DFT results

[DFT (r2SCAN)] ZnGeN2 (space group Ima2): enthalpy of formation = 0.13 eV atom⁻¹
[PET-OMAD-S (machine-learned potential)] CsPbClBr2 (space group P4/mmm): volume = 38.8 Å³ per atom
[EAM (force field)] B2 CoFe (space group Pm-3m, #221) (remark: without LO-TO splitting): maximum zone-center phonon frequency (no LO-TO splitting) = 289 1/cm
[DFT (PBEsol)] half-Heusler ScPdSb, +2.25% biaxial (110) strain at constant perpendicular cell length (remark: without LO-TO splitting): maximum zone-center phonon frequency (no LO-TO splitting) = 203 1/cm
[DFT (PBEsol)] HfTiV2O8 (space group P2, #3), pressure: 3 GPa: longest V bond length in the first coordination shell = 1.962 Å, volumetric change = -1.585 %
[MACE-MPA-0+D3(BJ) (machine-learned potential)] Mg5Zn2O7 (space group C2/m): Voigt–Reuss–Hill shear modulus = 103.6 GPa, Young's modulus E in the Hill approximation = 257.0 GPa, Hill-averaged Poisson ratio = 0.240, polycrystalline P-wave velocity = 8.167 km/s, isotropic aggregate V_S = 4.775 km/s, Debye temperature from elastic constants = 744.2 K
[EAM (force field)] Co2Ag (space group P-3m1, #164): C44 = 46.04 GPa, Hill-averaged Poisson ratio = 0.349, polycrystalline P-wave velocity = 4.877 km/s, isotropic aggregate V_S = 2.348 km/s, Debye temperature from elastic constants = 331.2 K
[PBE+D3] Li3Bi (space group P63/mmc, #194), uniaxial strain ∥ [0001]: -2.4%, transverse dimensions constant: direction-averaged hole mass m_h (harmonic mean) = 0.259 m₀